Within r2SCAN, Nb4C3S (R-3m) is found to have an E_f of -0.75 eV per atom. Within r2SCAN, Ti3CuC2 (P-3m1) is found to have a volume per atom of 12.0 Å³/atom. Within r2SCAN, Li2PtSi2 (I4_1/amd, no. 141) is found to have a net magnetization of 0.00 μ_B/atom. Li6Zr4S11 (C2/m) was studied in r2SCAN, where its ρ equals 3.20 g/cm3 and its cohesive energy equals 4.78 eV per atom. Ti2ReGe2 (P4/mbm) (no spin) was studied in r2SCAN, where its E_f equals -0.53 eV per atom. Within r²SCAN+rVV10, NaCdBi (Pnma, no. 62) is found to have a calculated Eg of 0.00 eV. Within r2SCAN, BaTeO3 (P21/m) is found to have a ρ of 5.54 g/cm3, a formation energy with respect to competing phases of -27 meV atom⁻¹ and a cohesive energy of 4.66 eV per atom. AlB2-type ScZn2 was studied in r²SCAN+rVV10, where its E_f equals -0.41 eV per atom. Within PBE, YSeS (P4/nmm, no. 129) is found to have a volume per atom of 21.5 Å³/atom. AgPb3BiTe5 (R3m, no. 160) was studied in HSE06, where its calculated Eg equals 0.84 eV. KGaSbH (Pmn21) (temperature: 300, bands: hse06, carriers: electrons, doping: 19) was studied in AMSET (r²SCAN's bands fitted to HSE06's, with spin-orbit coupling), where its AMSET thermopower at n = 10¹⁹ cm⁻³ and T = 300 K equals -201 μV/K. MgSiH6 (R-3, no. 148) was studied in PBEsol, where its E_f equals -0.01 eV per atom.